First-principles data

We ran GGA-PBEsol on Hf3V2N5 (space group Immm) and found that its density is 11.44 g/cm³, its mean distance to the nearest neighbour is 2.127 Å, its lattice constant a is 3.088 Å, its lattice constant b is 4.373 Å, its lattice constant c is 15.21 Å and its mean distance from the V site to its 6 nearest neighbours is 2.133 Å.
When Zn2GeSe3 (space group P3m1) is calculated with LDA, the volume is 24.2 Å³/atom.
When CaZn2Cu3 (space group Cmmm) (+3% uniaxial strain along [100], other dimensions held) is calculated with GGA-PBEsol, the uniaxial stress, positive in tension is 3.331 GPa.
When NaCuB2Te4 (space group I422) (at a pressure of 8 GPa) is calculated with GGA-PBEsol, the density of states within about 0.2 eV of the Fermi level is 0.149 states/eV per atom.
We ran r²SCAN on GeCo (space group Pm-3m) (ferromagnetic order) (remark: doubtful) and found that its density of states within about 0.4 eV of the Fermi level is 0.317 states/eV per atom and its spin polarisation near the Fermi level is 18.44 %.
We ran GGA-PBEsol on HfMoN2 (space group P4/mmm) and found that its volume is 10.6 Å³/atom.
We ran GGA-PBEsol on Pb2FeNbO6 (space group P4/mmm) (-0.8% uniaxial strain along [001]) and found that its volume is 12.3 Å³/atom.
When TiW (space group Cmmm) (ε_biax = +3% in the (010) plane, all other strains zero) is calculated with r²SCAN, the density of states within about 0.2 eV of the Fermi level is 1.415 states/eV per atom, the mean Fermi velocity is 3.877 10⁵ m/s, the energy relative to the unstrained cell is 37.86 meV/atom and the mean in-plane stress, positive in tension is 11.75 GPa.